Calculated properties

Within vdW-DF-cx, K2NiF4-type Ca2SiO4 in I4/mmm, no. 139 ((110) plane strained biaxially by -1%) is found to have an E_strain of 2.739 meV per atom and a direction-averaged in-plane stress σ_ip (positive for tension) of -4.205 GPa. Sc3InN4 in I4/mmm (-1% biaxial strain in the (001) plane) was studied in PET-MAD-S 1.6 (machine-learned potential), where its E_strain equals 2.942 meV per atom and its direction-averaged in-plane stress σ_ip (positive for tension) equals -4.095 GPa. Ba3W2O9 in R-3c, no. 167 (+1.5% shear deformation between [1-100] and [0001]) was studied in PET-OMAD-S (machine-learned potential), where its E_strain equals 0.124 meV per atom and its σ_shear equals 0.189 GPa. TiMoN2 in P-6, no. 174 ((0001) plane strained biaxially by +0.8%) was studied in PET-OMat-S (machine-learned potential), where its E_strain equals 2.434 meV per atom and its direction-averaged in-plane stress σ_ip (positive for tension) equals 4.458 GPa.